DFT results

rev-vdW-DF2 predicts that SiI2OCH(CH3)2 adsorbed on Si/Ti-terminated Ti5Si3(0001) (remark: the program warned about an electronic state; some starts fell apart, so it may be short-lived) has a length of the Si–I bond in the adsorbed state of 2.57 Å.